Computed values

non-crystalline InGaZnO4, O atom (neighbours Ga at 1.85 Å (which has 4 O), Zn at 1.97 Å (5 O), In at 2.12 Å (5 O)), quenched, defect-free, sample ID 3, 1 eV broadening applied, energy calibrant: measured ZnO peak by r²SCAN with a full core hole (remark: not checked against measurements; a learned potential made the glass) → peak cross-section of the O K-edge absorption (1st of 3 peaks) 1.16 Mb, peak cross-section of the O K-edge absorption (2nd of 3 peaks) 0.63 Mb, peak cross-section of the O K-edge absorption (3rd of 3 peaks) 0.48 Mb